LAK run on SnGe2O6 in C2/c, No. 15, (001) slab, d_slab = 8.0 Å (remark: doubtful: it includes the strain energy of another functional's geometry) finished: surface energy per unit area = 1.6 J/m^2
r²SCAN+D3(BJ) run on HfRh3 in Pm-3m, (111) surface, 11.2 Å film finished: surface energy per unit area = 2.8 J/m^2
WC run on ScAlN2 in P3m1, No. 156, (11-20) slab, d_slab = 6.7 Å (remark: doubtful: it includes the strain energy of another functional's geometry) finished: surface energy per unit area = 1.7 J/m^2
PW91 run on TiIrO4 in Cmmm, (010) surface, 9.8 Å film (remark: doubtful: it includes the strain energy of another functional's geometry) finished: surface energy per unit area = 0.9 J/m^2
DFT (PBE) run on WMoSi4 in C2/m, No. 12, (100) slab, d_slab = 7.9 Å finished: surface energy per unit area = 2.4 J/m^2
PET-OMat-S (machine-learned potential) run on Mn2NiAu in P4/mmm, No. 123, (110) slab, d_slab = 4.2 Å finished: surface energy per unit area = 1.4 J/m^2
MACE-MPA-0 (machine-learned potential) run on HfSiO4 in Cmmm, (010) surface, 6.6 Å film finished: surface energy per unit area = 0.9 J/m^2
DFT-LDA run on PdPt2Co3O6 in C2/m, (010) surface, 12.7 Å film (remark: doubtful: it includes the strain energy of another functional's geometry) finished: surface energy per unit area = 2.2 J/m^2
DFT (PBE) run on TiWN2 in P-6m2, No. 187, (11-20) slab, d_slab = 8.5 Å (remark: doubtful: it includes the strain energy of another functional's geometry) finished: surface energy per unit area = 2.9 J/m^2
DFT (PBE) run on Co2ZnSn in P4/mmm, No. 123, (110) slab, d_slab = 4.3 Å (remark: doubtful: it includes the strain energy of another functional's geometry) finished: surface energy per unit area = 0.9 J/m^2
DFT (PBEsol) run on ZnTe (zinc telluride), (110) slab, d_slab = 17.5 Å (remark: doubtful: it includes the strain energy of another functional's geometry) finished: surface energy per unit area = 0.4 J/m^2; vs experiment: surface energy 0.56 J/m² ((110) face, fracture energy, fracture experiments)
DFT (PBE) run on RuFe2Ni3 in P4/mmm, (110) surface, 7.1 Å film (remark: doubtful: it includes the strain energy of another functional's geometry) finished: surface energy per unit area = 2.4 J/m^2
vdW-DF-C09 run on B1 yttrium nitride, (110) slab, d_slab = 15.6 Å (remark: doubtful: it includes the strain energy of another functional's geometry) finished: surface energy per unit area = 2.7 J/m^2
SevenNet-l3i5 (machine-learned potential) run on MgSnAs2 in R3m, No. 160, (11-20) slab, d_slab = 6.4 Å finished: surface energy per unit area = 0.4 J/m^2
DFT (PBE) run on wurtzite InN in P63mc, (11-20) surface, 8.8 Å film (remark: doubtful: it includes the strain energy of another functional's geometry) finished: surface energy per unit area = 1.3 J/m^2
PET-OMat-S (machine-learned potential) run on CdMn3Te4 in P-3m1, No. 164, (10-10) slab, d_slab = 7.3 Å (remark: not the ground state) finished: surface energy per unit area = 0.3 J/m^2
PET-OMat-S (machine-learned potential) run on zincblende aluminum phosphide in F-43m, No. 216, (110) slab, d_slab = 5.8 Å finished: surface energy per unit area = 0.9 J/m^2
DFT (PBE) run on Ag2In in R3m, No. 160, (11-20) slab, d_slab = 7.6 Å finished: surface energy per unit area = 0.5 J/m^2
DFT (r2SCAN) run on HfNiSi2 in Pmn21, (100) surface, 7.7 Å film (remark: doubtful: it includes the strain energy of another functional's geometry) finished: surface energy per unit area = 1.4 J/m^2
DFT (PBEsol) run on Sc2YN3 in P-3m1, (10-10) surface, 5.6 Å film finished: surface energy per unit area = 3.1 J/m^2
MACE-MPA-0 (machine-learned potential) run on WIrO4 in P21/c, No. 14, (001) slab, d_slab = 5.2 Å finished: surface energy per unit area = 1.0 J/m^2
DFT (PBEsol) run on Fe2CoMn in P4/mmm, No. 123, (110) slab, d_slab = 5.9 Å finished: surface energy per unit area = 3.0 J/m^2
DFT (r2SCAN) run on γ''-Ni3Nb in I4/mmm, (100) surface, 3.6 Å film (remark: doubtful: it includes the strain energy of another functional's geometry) finished: surface energy per unit area = 2.8 J/m^2
DFT (PBEsol) run on InAlSb2 in P3m1, No. 156, (11-20) slab, d_slab = 8.9 Å finished: surface energy per unit area = 0.4 J/m^2
DFT (PBEsol) run on NiSi in Pmmn, (010) surface, 8.2 Å film finished: surface energy per unit area = 1.9 J/m^2
DFT (PBEsol) run on IrCoGeSi in P21, (001) surface, 4.7 Å film finished: surface energy per unit area = 1.4 J/m^2
DFT (PBE) run on rock-salt TiN in Fm-3m, (001) surface, 6.3 Å film (remark: doubtful: it includes the strain energy of another functional's geometry) finished: surface energy per unit area = 1.1 J/m^2
PET-OMAD-S (machine-learned potential) run on pyrite-type ruthenium ditelluride, (001) slab, d_slab = 12.9 Å finished: surface energy per unit area = 1.0 J/m^2
DFT (PBEsol) run on PdTe2 in P-3m1, (10-10) surface, 14.0 Å film finished: surface energy per unit area = 0.6 J/m^2
WC run on hcp Hf in P63/mmc, (10-10) surface, 21.9 Å film (remark: doubtful: it includes the strain energy of another functional's geometry) finished: surface energy per unit area = 2.0 J/m^2
DFT (PBEsol) run on HfTiO4 (hafnium titanate) in I41/amd, No. 141, (110) slab, d_slab = 9.5 Å finished: surface energy per unit area = 1.0 J/m^2
RPBE run on Cd2SeS in Pmn21, No. 31, (100) slab, d_slab = 6.4 Å (remark: doubtful: it includes the strain energy of another functional's geometry) finished: surface energy per unit area = 0.2 J/m^2